Crystal & Symmetry & Method & Average volume per atom [Å^3/atom] \\
\hline
GeYSbS$_{4}$ & I$\bar{4}$m2 & MACE-MPA-0 (machine-learned potential) & 24 \\